compound & space group & system & method & result \\
\hline
wurtzite gallium(III) nitride & - & boron-on-gallium substitution neighboring an iron-on-gallium substitution, charge 0, spin 5/2, about C1 symmetry, nucleus: Ga with 4 N at 1.94 to 1.95 Å, 3.17 Å from the atom with the most spin & HSE06 & quadrupole coupling eQVzz/h of ⁶⁹Ga 4.13 MHz; field-gradient asymmetry η 0.23; net spin on the atom (in its Voronoi cell) 0.009 electrons; net s spin on the atom (in its PAW sphere) 0.002 electrons; net p spin on the atom (in its PAW sphere) 0.005 electrons; net d spin on the atom (in its PAW sphere) 0.003 electrons \\
β-Ga2O3 & C2/m & Be on Ga's site next to interstitial H, charge +1, spin 1/2, on the Ga site with 4 O at a mean 1.84 Å, about C1 symmetry, nucleus: Ga with 6 O at 1.91 to 2.11 Å, 2.11 Å from the atom with the most spin & PBEsol on HSE06 geometries & quadrupole coupling eQVzz/h of ⁶⁹Ga 12.1 MHz; net spin on the atom (in its Voronoi cell) -0.005 electrons \\